Simulation summary

GaF2⁺ + H dissociation channel of the isolated, rearranged GaHF2⁺ ion
functional: ωB97M-V//ωB97X-D3(BJ)
remark: not checked against measurements
dissociation energy at 0 K: 2.56 eV

gas-phase reaction ZrI4 + NH3 → ZrI3(NH2) + HI
functional: PBE0-D3(BJ)
remark: not checked against measurements; the saddle lies below the separated products; the barrier from the reactants' complex may be much higher
single-step enthalpy barrier at 298 K from separated reactants: 64.5 kJ mol⁻¹
entropic term ΔS‡ of the one-step barrier at 298 K and 1 bar, measured from separated reactants: -126 J/(mol K)

polar orthorhombic (Pca21) Hf0.5Zr0.5O2 with Ce on 25% of the cation sites, stress-free, one quasi-random Hf12Zr12Ce8O64 cell
functional: r2SCAN+rVV10
mass density: 7.868 g/cm3
effective polar vibrational mode frequency: 267 1/cm

otherwise H-terminated 4H-SiC(000-1) with bilayer steps, reaction H(g) + CH3* → CH2* + H2(g) (abstraction by a radical) at a surface Si atom at a step's edge, H bonded to a neighbouring Si, A = 2.62 nm² per cell
functional: transition-state theory on ωB97M-V//r2SCAN+rVV10
remark: r2SCAN+rVV10 missed its lab check on barriers; a barrierless path may exist
log10 of the number of barrier crossings per second per free site from the gas at 1 Torr, 1100 °C: 4.1
log10 of the number of barrier crossings per second per free site from the gas at 1 Torr, 1350 °C: 4.3
log10 of the number of barrier crossings per second per free site from the gas at 1 Torr, 1600 °C: 4.5

alpha-Al2O3, Si_{i} defect, charge state +4, free-carrier scattering neglected, defect concentration 1 × 10²⁰ cm⁻³, directionally averaged
functional: r2SCAN + T-matrix and Boltzmann transport
remark: this method missed its lab check on dopants that give free carriers; the defect's scattering is probably a little low
κ_lat at 300 K with defect-induced IFC changes alone (defect mass set to zero): 28.5 W m⁻¹ K⁻¹

amorphous InGaZnO4, In atom (neighbours O at 2.13, 2.17, 2.19, 2.20 and 2.26 Å; H at 1.97 Å; nearest metal Zn at 3.14 Å; 1.97 Å from the defect) at an O vacancy holding one H (charge +1; as H on metal; the missing O was bonded to 3 In and 1 Ga; nearest metals In at 2.1 Å, In at 2.2 Å, Ga at 2.3 Å, In at 2.3 Å and Ga at 3.3 Å)
functional: r2SCAN meta-GGA
remark: not checked against measurements; a learned potential made the glass; without the cell's charged background, about 0.2 eV higher per unit of positive charge; with the core hole its sign may differ
In 1s XPS binding energy shift (initial-state approximation) referenced to the mean of all In sites in the defect-free film: 0.26 eV
defect-induced initial-state shift in the In 1s binding energy of the same atom: 0.38 eV

cubic Hf2Co in Fd-3m, cubic, r²SCAN geometry
functional: HSE06 + Boltzmann transport with a constant mean free path
remark: not checked against measurements
transverse orbital magnetoresistance ratio averaged over three axes for field times mean free path of 100 T nm: 2.1 %
transverse orbital magnetoresistance ratio averaged over three axes for field times mean free path of 1000 T nm: 48 %
orbital magnetoresistance with field parallel to current (average of three axes, B times mean free path = 100 T nm): 0.42 %
orbital magnetoresistance with field parallel to current (average of three axes, B times mean free path = 1000 T nm): 4.5 %

the reaction OCH(O)NCHO* → NCHO* + HCOO* on Cu(111)
functional: r2SCAN+rVV10//rev-vdW-DF2
remark: not checked against measurements
energy of reaction with all species adsorbed separately: -0.47 eV

reaction in water from reactants H3PO4 and SiF(OH)3 to products H2O and SiF(OH)2(OP(O)(OH)2), un-ionized molecules at 1 M in pure water, without explicit solvation
functional: LC-ωPBE-D3(BJ)/SMD//B3LYP-D4
remark: checked against only a few measurements
ΔrG(25 °C): 11.4 kJ mol⁻¹

Al-substituted 4H-SiC (P63mc, 6.25% of C atoms replaced, dopant density 3.0×10²¹ cm⁻³), ordered array of neutral impurities on hexagonal (h) sites, 4 nearest-neighbor Si, pure host's r2SCAN lattice, local symmetry 3m, spin-orbit coupling neglected
functional: r2SCAN meta-GGA
remark: not checked against measurements; another form is close in energy, and other methods may prefer it
theoretical mean energy of the second-lowest minority-spin impurity band in the gap (above the valence band edge): 1.46 eV
theoretical bottom of the second-lowest minority-spin impurity band in the gap (above the valence band edge): 0.99 eV
theoretical top of the second-lowest minority-spin impurity band in the gap (above the valence band edge): 2.66 eV
filling of the second-lowest minority-spin impurity band in the gap: 93 %
share on Al of the second-lowest minority-spin impurity band in the gap: 22 %
weight of the second-lowest minority-spin in-gap impurity band on the atoms neighboring Al: 33 %

cubic BN in F-43m, cubic, Fe_{B} defect, most stable geometry for each charge state
functional: HSE06 hybrid DFT
remark: not checked against measurements
elastic dipole P at charge 0, with Pij = P δij (positive for expansion of the host): 25.7 eV

Br atom elimination from IrOBr2 upon gas-phase electron capture to leave the IrOBr⁻ anion
functional: r2SCAN-D4//ωB97X-D3(BJ)
remark: not checked against measurements; includes a large, rough spin-orbit shift; a ground state's spin is unsure
thermochemical threshold Eth(0 K): 0.29 eV

one Ni atom on free-standing monolayer 1H-WSe2 with O in place of one Se of the upper face
functional: RPBE on r2SCAN+rVV10 geometries
remark: not checked against measurements
activation energy for passing through the sheet from above, starting from the landing site: 2.23 eV
penetration barrier from below, relative to the landing site: 2.64 eV

interstitial S inside the layer in free-standing monolayer WS2 (2H) under 2% biaxial compression
functional: r2SCAN+rVV10
remark: the same atoms are lower as another defect; not checked against measurements
ΔHf for q = 0 with α-S as the reservoir: 8.05 eV
formation energy of the neutral defect under W-rich conditions: 9.30 eV
formation energy of the neutral defect under S-rich conditions: 8.05 eV

[Si(C3H5O3)(OH)3](aq), tetrahedral, singlet, ligand bound by 1 alcohol O, protonated at carboxyl O; ligand, in any protonation state: L-lactate
functional: ωB97M-V/SMD//B3LYP-D4 with no outer waters
Wiberg bond order from Si to the ligand's alcohol O: 0.70
minimum Si–OH Wiberg bond order: 0.75
highest WBI among the Si–OH bonds: 0.76

gas-phase reaction [Sc(iPr)3]2 → 2 Sc(iPr)3
functional: ωB97M-V//PBE0-D3(BJ)
remark: not checked against measurements
298 K dissociation enthalpy: 189.1 kJ mol⁻¹
Gibbs free energy change of the reaction at 298 K and 1 bar: 122 kJ mol⁻¹
Gibbs free energy change of the reaction at 500 K and 1 bar: 75 kJ mol⁻¹
Gibbs free energy change of the reaction at 700 K and 1 bar: 30 kJ mol⁻¹